Simulation summary

At the r²SCAN ΔSCF on r²SCAN+rVV10 geometries level, a C atom (bonded to H and 2 C; C-C 1.36 to 1.47 Å; one of 2 alike) of intact adsorbed MgCp2 on Ir(111), with a quarter layer of O in fcc hollows (2×2) (coverage 0.98 per nm²) (remark: not checked against measurements; partly dissociated, with a bond stretched by over 18%) shows a core-level C 1s binding-energy shift (relative to C bonded to H, 2 C and Mg in gaseous MgCp2, after adding the adsorbate-free surface's work function) of -0.83 eV, an initial-state part of the C 1s shift (relative to C bonded to H, 2 C and Mg in gaseous MgCp2, after adding the adsorbate-free surface's work function) of 1.57 eV and a final-state (screening) part of the C 1s shift (relative to C bonded to H, 2 C and Mg in gaseous MgCp2, after adding the adsorbate-free surface's work function) of -2.40 eV. At the PBEsol ΔSCF on r²SCAN+rVV10 geometries level, a C atom (in C4H10Al; bonded to 2 H, C and Al; one of 2 alike) of reacted AlEt3 (split into C4H10Al (on O) and C2H5 (on Mo)) on Mo(110) surface with a 1/2 ML (2×1) oxygen overlayer in threefold sites (coverage 0.89 per nm²) (remark: not checked against measurements; other products may be lower) shows a core-level C 1s binding-energy shift (relative to C bonded to 2 H, C and Al in gaseous AlEt3, after adding the adsorbate-free surface's work function) of -1.08 eV. At the r²SCAN ΔSCF on r²SCAN+rVV10 geometries level, a C atom (bonded to 3 H and Ga; one of 3 alike) of intact adsorbed GaMe3 on adsorbate-free Si(100) with buckled Si-Si dimers in a p(2×2) arrangement (coverage 0.85 per nm²) (remark: not checked against measurements; at best metastable, as a reacted form is lower) shows a C 1s core-level shift relative to C bonded to 3 H and Ga in gas-phase GaMe3 of -2.24 eV, an initial-state part of the C 1s shift (relative to C bonded to 3 H and Ga in gaseous GaMe3) of -0.32 eV and a final-state (screening) part of the C 1s shift (relative to C bonded to 3 H and Ga in gaseous GaMe3) of -1.92 eV. According to HSE06 ΔSCF on r²SCAN+rVV10 geometries, a C atom (bonded to H and 2 C, and to Hf of the surface) of intact adsorbed acetylacetone (enol) on bare monoclinic HfO2(-111) (coverage 0.76 per nm²) (remark: not checked against measurements; at best metastable, as a reacted form is lower) has a C 1s XPS chemical shift vs. C bonded to H and 2 C in the free acetylacetone (Hacac) molecule of -0.73 eV. At the r²SCAN ΔSCF on r²SCAN+rVV10 geometries level, a C atom (in C3H7ClSi; bonded to 2 H and 2 C) of the adsorbed product of the step O-H* + O-Si(nPr)Cl2* → (O)2Si(nPr)Cl* + HCl (earlier: Si(nPr)Cl3 binds at O-H and loses Cl as HCl) on amorphous SiO2 with 4.1 OH groups/nm² (coverage 0.69 per nm²) (remark: not checked against measurements; one small patch, and a learned potential made the glass; the surface is metastable, as it has a lower form; the product may have lower forms) shows a core-level C 1s binding-energy shift (relative to C bonded to 2 H and 2 C in gaseous Si(nPr)Cl3) of -0.53 eV, an initial-state part of the C 1s shift (relative to C bonded to 2 H and 2 C in gaseous Si(nPr)Cl3) of 0.05 eV and a final-state (screening) part of the C 1s shift (relative to C bonded to 2 H and 2 C in gaseous Si(nPr)Cl3) of -0.58 eV. At the PBEsol ΔSCF on r²SCAN+rVV10 geometries level, a C atom (in C4H12NSi; bonded to 3 H and N; one of 2 alike) of the adsorbed product of the step O-H* + SiMe2(NMe2)2 → O-SiMe2(NMe2)* + HNMe2 on α-Al2O3 (0001) (hydroxylated, bridging OH: 15.3 nm⁻²) (coverage 0.73 per nm²) (remark: not checked against measurements; the product may have lower forms) shows a C 1s BE shift referenced to C attached to 3 H and one N in BDMADMS vapor of -0.87 eV. According to HSE06 ΔSCF on r²SCAN+rVV10 geometries, a C atom (in C4H12NSi; bonded to 2 H, N and C; one of 2 alike) of the adsorbed product of the step N-H* + SiH2(NEt2)2 → N-SiH2(NEt2)* + HNEt2 on β-Si3N4(0001) with 6.0 NH2 and 6.0 NH per nm² (coverage 0.67 per nm²) (remark: not checked against measurements; the product may have lower forms) has a core-level C 1s binding-energy shift (relative to C bonded to 2 H, N and C in gaseous SiH2(NEt2)2) of -1.23 eV. At the RPBE ΔSCF on r²SCAN+rVV10 geometries level, a C atom (bonded to H and 2 C, and to 2 Ru of the surface; one of 2 alike) of intact adsorbed (2,4-dimethylpentadienyl)(ethylcyclopentadienyl)ruthenium on Ru(0001) (clean surface) (coverage 0.99 per nm²) (remark: not checked against measurements; partly dissociated, with a bond stretched by over 18%) shows a core-level C 1s binding-energy shift (relative to C bonded to H, 2 C and Ru in gaseous Ru(EtCp)(dmpd), 1.43, 1.43 and 2.20 Å from its heavy neighbours, after adding the adsorbate-free surface's work function) of -0.29 eV. At the PBEsol ΔSCF on r²SCAN+rVV10 geometries level, a C atom (in C8H21N2Si; bonded to 2 H, N and C; one of 4 alike) of reacted SiH2(NEt2)2 (split into C8H21N2Si (on Co and Si) and H (on Co)) on bare CoSi2(111), ending in a Si-Co-Si trilayer (coverage 0.91 per nm²) (remark: not checked against measurements; other products may be lower) shows a core-level C 1s binding-energy shift (relative to C bonded to 2 H, N and C in gaseous SiH2(NEt2)2, after adding the adsorbate-free surface's work function) of 0.00 eV. At the HSE06 ΔSCF on r²SCAN+rVV10 geometries level, a C atom (in C2H6Ga; bonded to 3 H and Ga; one of 2 alike) of reacted GaMe3 (split into C2H6Ga (on Ge) and CH3 (on Ge)) on adsorbate-free Ge(100) with buckled Ge-Ge dimers in a p(2×2) arrangement (coverage 0.78 per nm²) (remark: not checked against measurements; other products may be lower) shows a C 1s core-level shift relative to C bonded to 3 H and Ga in gas-phase GaMe3 of -0.94 eV. At the r²SCAN ΔSCF on r²SCAN+rVV10 geometries level, a C atom (bonded to H and 2 C) of intact adsorbed acetylacetone (enol) on clean (001)-oriented C54 TiSi2 surface (coverage 0.64 per nm²) (remark: not checked against measurements; the thin slab distorts; the surface is metastable, as it has a lower form) shows a core-level C 1s binding-energy shift (relative to C bonded to H and 2 C in gaseous Hacac, after adding the adsorbate-free surface's work function) of -2.15 eV, an initial-state part of the C 1s shift (relative to C bonded to H and 2 C in gaseous Hacac, after adding the adsorbate-free surface's work function) of 0.20 eV and a final-state (screening) part of the C 1s shift (relative to C bonded to H and 2 C in gaseous Hacac, after adding the adsorbate-free surface's work function) of -2.35 eV. At the HSE06 ΔSCF on r²SCAN+rVV10 geometries level, a C atom (in C2H5O; bonded to 3 H and C) of reacted EtOH (split into C2H5O (on Zn) and H (on O)) on hydroxylated wurtzite ZnO(0001) with a bridging OH density of 5.6 × 10¹⁴ cm⁻² (coverage 0.92 per nm²) (remark: not checked against measurements; the slab has an unscreened polarization field; other products may be lower) shows a core-level C 1s binding-energy shift (relative to C bonded to 3 H and C in gaseous EtOH) of -2.46 eV. According to PBEsol ΔSCF on r²SCAN+rVV10 geometries, a C atom (in C8H13Pt; bonded to H and 2 C, and to 2 W of the surface; one of 2 alike) of reacted Pt(MeCp)Me3 (split into C8H13Pt (on W) and CH3 (on W)) on W(110) (clean surface) (coverage 0.88 per nm²) (remark: not checked against measurements; other products may be lower) has a core-level C 1s binding-energy shift (relative to C bonded to H, 2 C and Pt in gaseous Pt(MeCp)Me3, 1.43, 1.43 and 2.33 Å from its heavy neighbours, after adding the adsorbate-free surface's work function) of -0.71 eV. According to r²SCAN ΔSCF, Hf on the Si site in 4H-SiC (4H polytype, charge 0, on the Si site with 4 C at 1.88 to 1.89 Å, atom: C with 4 Si at 1.91 to 1.92 Å, 3.0 Å from the defect) (remark: such values missed their lab check) has a C 1s core-level shift relative to the same site in the perfect crystal of 0.21 eV, a C 1s core-level binding energy shift relative to the average over C sites in the perfect crystal of 0.23 eV, an initial-state component of the carbon 1s XPS chemical shift, referenced to the same crystallographic site in the defect-free host of 0.32 eV and a core-hole screening component of the carbon 1s XPS chemical shift vs. the same crystallographic site in the defect-free crystal of -0.11 eV. According to PBEsol ΔSCF on r²SCAN+rVV10 geometries, a C atom (bonded to H, C and 2 Co) of intact adsorbed dicobalt hexacarbonyl tert-butylacetylene on pristine am-InGaZnO4 surface (coverage 0.86 per nm²) (remark: not checked against measurements; one small patch, and a learned potential made the glass) has a core-level C 1s binding-energy shift (relative to C bonded to H, C and 2 Co in gaseous CCTBA) of -0.30 eV.